formula, symmetry, system, theory, remark, axial ⁹¹Zr hyperfine coupling b (A∥ = a + 2b) [MHz]
monoclinic zirconium dioxide, -, "titanium-nitrogen pair (Ti_Zr–N_O), charge +2, spin 1/2, on the O site with 3 Zr at a mean 2.09 Å, about C1 symmetry, nucleus: Zr with 7 O at 2.07 to 2.28 Å, 3.12 Å from the atom with the most spin", DD-PBE0 on HSE06 geometries, hardly checked against measurements for such a metal; the isotropic part lacks core polarization, -2.04
HfZrO4, Pc, "C on O's site next to Y on Zr's site, polar orthorhombic phase, Hf and Zr in alternate (001) planes, charge 0, spin 1/2, on the O site with 2 Hf and 1 Zr at a mean 2.11 Å, about C1 symmetry, nucleus: Zr with 7 O at 2.00 to 2.27 Å and 1 C at 2.73 Å, 2.73 Å from the atom with the most spin", DD-PBE0 on HSE06 geometries, this charge is never the stable one; the isotropic part lacks core polarization, -1.03
ZrSiO4, I41/amd, "P on Si's site next to a vacancy of O, charge 0, spin 1/2, about Cs symmetry, nucleus: Zr with 7 O at 2.12 to 2.28 Å, 3.67 Å from the atom with the most spin", DD-PBE0 on HSE06 geometries, "hardly checked against measurements for such a metal; the orbital term is left out, and may be large; the isotropic part lacks core polarization", 5.89
monoclinic HfO2, P21/c, "C on O's site next to Zr on Hf's site, charge +1, spin 1/2, on the O site with 3 Hf at a mean 2.08 Å, about C1 symmetry, nucleus: Zr with 6 O at 2.08 to 2.22 Å and 1 C at 2.14 Å, part of the defect, 2.14 Å from the atom with the most spin", HSE06 hybrid DFT, the isotropic part lacks core polarization, -2.27
β-gallium(III) oxide, -, "oxygen-zirconium pair (Oᵢ–Zr_Ga), charge 0, spin 1/2, on the Ga site with 6 O at a mean 2.00 Å, about C1 symmetry, nucleus: Zr with 7 O at 2.05 to 2.24 Å, part of the defect, 2.08 Å from the atom with the most spin", PBEsol on HSE06 geometries, this charge is never the stable one; the isotropic part lacks core polarization, -0.80